Simulation summary

[r²SCAN] tetragonal Mg2InGa8 (space group P4/mmm, no. 123): small-sphere absorption in water over the 400–700 nm range = 4.4 μm²/μm³, small-sphere absorption in water over the 700–1350 nm range = 1.3 μm²/μm³
[r²SCAN] monoclinic Y2Ta2C3 (space group C2/m, no. 12): small-sphere absorption in water over the 400–700 nm range = 16 μm²/μm³, small-sphere absorption in water over the 700–1350 nm range = 8.0 μm²/μm³
[r²SCAN] tetragonal V4Ru5In (space group P4/mmm, no. 123): small-sphere absorption in water over the 400–700 nm range = 7.2 μm²/μm³, small-sphere absorption in water over the 700–1350 nm range = 2.9 μm²/μm³
[r²SCAN] orthorhombic Mg5GaSn6 (space group Cmmm, no. 65): small-sphere absorption in water over the 400–700 nm range = 7.3 μm²/μm³, small-sphere absorption in water over the 700–1350 nm range = 2.2 μm²/μm³
[r²SCAN] tetragonal NbNiRu2 (space group P4/mmm, no. 123): small-sphere absorption in water over the 400–700 nm range = 7.1 μm²/μm³, small-sphere absorption in water over the 700–1350 nm range = 3.1 μm²/μm³
[r²SCAN] cubic PdCu4Au (space group F-43m, no. 216): small-sphere absorption in water over the 400–700 nm range = 17 μm²/μm³, small-sphere absorption in water over the 700–1350 nm range = 5.8 μm²/μm³
[r²SCAN] tetragonal Ag2Ga2Bi (space group I4/mmm, no. 139): small-sphere absorption in water over the 400–700 nm range = 9.3 μm²/μm³, small-sphere absorption in water over the 700–1350 nm range = 2.8 μm²/μm³
[r²SCAN] Ca2RhGa (space group P21/m): small-sphere absorption in water over the 400–700 nm range = 22 μm²/μm³, small-sphere absorption in water over the 700–1350 nm range = 7.1 μm²/μm³
[r²SCAN] tetragonal La2Rh4ZnSi3 (space group P-4m2, no. 115): small-sphere absorption in water over the 400–700 nm range = 18 μm²/μm³, small-sphere absorption in water over the 700–1350 nm range = 5.7 μm²/μm³
[r²SCAN] tetragonal ScCuIn5 (space group P4/mmm, no. 123): small-sphere absorption in water over the 400–700 nm range = 11 μm²/μm³, small-sphere absorption in water over the 700–1350 nm range = 3.7 μm²/μm³
[r²SCAN] orthorhombic Ca3Ni4P4 (space group Immm, no. 71): small-sphere absorption in water over the 400–700 nm range = 24 μm²/μm³, small-sphere absorption in water over the 700–1350 nm range = 8.7 μm²/μm³
[r²SCAN] Au3Sn2Sb (space group C2/c): small-sphere absorption in water over the 400–700 nm range = 18 μm²/μm³, small-sphere absorption in water over the 700–1350 nm range = 4.3 μm²/μm³
[r²SCAN] monoclinic CaGaTeO5 (space group C2/c, no. 15): small-sphere absorption in water over the 400–700 nm range = 0.28 μm²/μm³, small-sphere absorption in water over the 700–1350 nm range = 11 μm²/μm³
[r²SCAN] tetragonal Ti3NbPt12 (space group P4/mmm, no. 123): small-sphere absorption in water over the 400–700 nm range = 5.8 μm²/μm³, small-sphere absorption in water over the 700–1350 nm range = 2.6 μm²/μm³
[r²SCAN] tetragonal WPd2Cu (space group P4/mmm, no. 123): small-sphere absorption in water over the 400–700 nm range = 11 μm²/μm³, small-sphere absorption in water over the 700–1350 nm range = 4.3 μm²/μm³
[r²SCAN] SrZrRh2 (space group P4/mmm): small-sphere absorption in water over the 400–700 nm range = 19 μm²/μm³, small-sphere absorption in water over the 700–1350 nm range = 6.8 μm²/μm³
[r²SCAN] rhombohedral Y3MgPt8 (space group R3m, no. 160): small-sphere absorption in water over the 400–700 nm range = 14 μm²/μm³, small-sphere absorption in water over the 700–1350 nm range = 5.9 μm²/μm³
[r²SCAN] orthorhombic Hf2Ir3Pt3 (space group Pmmm, no. 47): small-sphere absorption in water over the 400–700 nm range = 7.6 μm²/μm³, small-sphere absorption in water over the 700–1350 nm range = 4.8 μm²/μm³
[r²SCAN] tetragonal Fe3Co4Rh (space group P4/mmm, no. 123): small-sphere absorption in water over the 400–700 nm range = 13 μm²/μm³, small-sphere absorption in water over the 700–1350 nm range = 5.0 μm²/μm³
[r²SCAN] InGa5Al (space group P4/mmm): small-sphere absorption in water over the 400–700 nm range = 3.6 μm²/μm³, small-sphere absorption in water over the 700–1350 nm range = 1.0 μm²/μm³
[r²SCAN] Ca2Mg (space group Cmcm): small-sphere absorption in water over the 400–700 nm range = 47 μm²/μm³, small-sphere absorption in water over the 700–1350 nm range = 6.3 μm²/μm³
[r²SCAN] La2Pd4AgGa3 (space group P-4m2): small-sphere absorption in water over the 400–700 nm range = 26 μm²/μm³, small-sphere absorption in water over the 700–1350 nm range = 5.4 μm²/μm³
[r²SCAN] hexagonal NbMnGe (space group P-62m, no. 189): small-sphere absorption in water over the 400–700 nm range = 14 μm²/μm³, small-sphere absorption in water over the 700–1350 nm range = 4.4 μm²/μm³
[r²SCAN] tetragonal LaRhCuAl2 (space group P4/nmm, no. 129): small-sphere absorption in water over the 400–700 nm range = 21 μm²/μm³, small-sphere absorption in water over the 700–1350 nm range = 5.2 μm²/μm³
[r²SCAN] orthorhombic Ba2Cu3Zn (space group Fmmm, no. 69): small-sphere absorption in water over the 400–700 nm range = 27 μm²/μm³, small-sphere absorption in water over the 700–1350 nm range = 6.7 μm²/μm³
[r²SCAN] tetragonal BiSc8S4 (space group I4/m, no. 87): small-sphere absorption in water over the 400–700 nm range = 23 μm²/μm³, small-sphere absorption in water over the 700–1350 nm range = 6.8 μm²/μm³
[r²SCAN] hexagonal Ti4C2BiSb (space group P-6m2, no. 187): small-sphere absorption in water over the 400–700 nm range = 16 μm²/μm³, small-sphere absorption in water over the 700–1350 nm range = 5.5 μm²/μm³
[r²SCAN] Rh2FeAl (space group P4/mmm): small-sphere absorption in water over the 400–700 nm range = 10 μm²/μm³, small-sphere absorption in water over the 700–1350 nm range = 3.4 μm²/μm³
[r²SCAN] hexagonal ScPt5 (space group P-62m, no. 189): small-sphere absorption in water over the 400–700 nm range = 15 μm²/μm³, small-sphere absorption in water over the 700–1350 nm range = 4.3 μm²/μm³
[r²SCAN] monoclinic Y4NiCu3 (space group Pm, no. 6): small-sphere absorption in water over the 400–700 nm range = 23 μm²/μm³, small-sphere absorption in water over the 700–1350 nm range = 5.7 μm²/μm³
[r²SCAN] Pr2Ga (space group Pnma): small-sphere absorption in water over the 400–700 nm range = 14 μm²/μm³, small-sphere absorption in water over the 700–1350 nm range = 4.4 μm²/μm³
[r²SCAN] tetragonal FePt4Au (space group P4/mmm, no. 123): small-sphere absorption in water over the 400–700 nm range = 14 μm²/μm³, small-sphere absorption in water over the 700–1350 nm range = 3.1 μm²/μm³